Computed values

We ran r2SCAN-D4//PBE0-D3(BJ) on the gas-phase reaction SiMe3(dmae) → SiMe3 + dmae (dmae: 2-dimethylaminoethoxo) (remark: not checked against measurements) and found that its ΔH_diss(298 K) of the bond is 432.6 kJ mol⁻¹.
When the gas-phase reaction B(OMe)3 + H2S → B(OMe)2(SH) + MeOH is calculated with PBE0-D3(BJ) (remark: not checked against measurements; the barrier from the reactants' complex may be much higher), the one-step barrier height in enthalpy at 298 K with respect to the free reactants is 102.7 kJ mol⁻¹ and the ΔS^‡ of the elementary step at 298 K and 1 bar, vs. separated reactants is -151 J/(mol K).
When adsorbed Mo cluster of size n = 5 on Ta(110) (lowest total energy among the structures sampled, no cluster-surface reaction) is calculated with DFT (PBEsol) (remark: the same calculation in r2SCAN+rVV10 missed its lab check), the E_b/n relative to isolated adatoms (positive = attractive) is 0.58 eV, the E_detach (one atom to an isolated adatom) is 0.61 eV, the E_f/atom, referenced to the bulk metal is 0.71 eV, the E_bind per atom, free-atom reference (positive = stable) is 6.41 eV and the fragmentation energy into adsorbed clusters of 3 and 2 atoms is 1.08 eV.
When a free-standing 1.18 nm thick (111) film of Al3Sc (space group Pm-3m, #221) (5 monolayers, 300 K, transport along [1-21]) is calculated with RPBE on rescaled r2SCAN geometries (remark: not checked against measurements), the ballistic conductance per unit width G/W is 5.26 G₀/nm, the ballistic conductance per unit cross-sectional area is 0.341 ×10¹⁵ S/m², the ballistic conductance per area normalized to the bulk value is 0.614 and the bulk-normalized conductivity (CRTA, same τ as bulk) is 0.340.
When the gas-phase reaction Zr(NMe2)3(OEt) → Zr(NMe2)3(OH) + C2H4 is calculated with ωB97M(2)//PBE0-D3(BJ) (remark: not checked against measurements), the reaction enthalpy ΔH_r at T = 298 K is 65.0 kJ mol⁻¹.
We ran HSE06 on r2SCAN geometries on interstitial Mo in amorphous HfSiO4 (net charge +3, Fermi energy at midgap, cell average over ground-state sites) (remark: not checked against measurements; a learned potential made the glass) and found that its E_sol (ref. free Mo atom) is -3.89 eV.
We ran PBEsol (partly with r2SCAN force constants) + T-matrix and Boltzmann transport on interstitial Fe (Fe_i) in baddeleyite-type HfO2 (charge +3, 3 unpaired electrons, no free-carrier scattering, 1e20 defects/cm³, axes a < b < c) (remark: the same calculation in r2SCAN missed its lab check on dopants that give free carriers; the defect's scattering is probably a little low; leaves out scattering by the defect's spin or reorientation; the host's anharmonic force constants fit less well than usual) and found that its κ_L along a at 300 K is 10.3 W m⁻¹ K⁻¹, its lattice thermal conductivity along the b axis at 300 K is 11.5 W m⁻¹ K⁻¹ and its κ_lat normal to the ab plane at 300 K is 8.94 W m⁻¹ K⁻¹.
When the transition state of the gas-phase reaction MoO2Br2 + Si(OH)(OSiH3)3 → MoO2(OSi(OSiH3)3)Br + HBr (singlet path; second reactant: a molecular model of a lone silanol; surface modeled: silica) is calculated with ωB97X-D3(BJ), the r_H–Br (forming bond) is 1.55 angstrom and the Mayer bond order of the developing hydrogen–bromine bond is 0.70.